Calculations on tetragonal Tl2LaICl4 [P4/mmm, tetragonal] with PBEsol yield a density of 5.63 g/cm^3.
With r²SCAN, we obtain for tetragonal Nd4Cu3Sb4As4 [P-42m, tetragonal] a density of 7.41 g/cm^3, an energy relative to the most stable decomposition products of 52 meV per atom and a total density of states (TDOS) at EF of 0.30 per eV per atom.
With r2SCAN+rVV10, we obtain for hexagonal YIrSn [P-62m, hexagonal] a density of 10.62 g/cm^3, an energy relative to the most stable decomposition products of -78 meV per atom, a cohesive energy of 6.06 eV per atom and a total density of states (TDOS) at EF of 0.64 per eV per atom.
With PBEsol, we obtain for cubic Ta2ReOs [Fm-3m, cubic] a density of 19.39 g/cm^3 and a total density of states (TDOS) at EF of 0.64 per eV per atom.